DFT-HSE06 run on monoclinic HfO2 (space group P21/c), Lu on Hf's site, charge 0, spin 1/2, about C1 symmetry, nucleus: Lu with 7 O at 2.14 to 2.33 Å, part of the defect, 2.25 Å from the atom with the most spin (remark: a lower, rearranged state exists; the isotropic part lacks core polarization) finished: isotropic hyperfine constant a_iso of lutetium-175 = -32.7 MHz, anisotropic ¹⁷⁵Lu hyperfine constant b (A∥ = a + 2b) = -1.04 MHz